Simulation summary

| Compound | Symmetry | Method | Remark | Energy per atom referenced to the Pmn21 atomic arrangement [meV atom⁻¹] |
|---|---|---|---|---|
| Cu3PS4 | P2_1, #4 | LDA | doubtful: it includes the strain energy of another functional's geometry | 120.2 |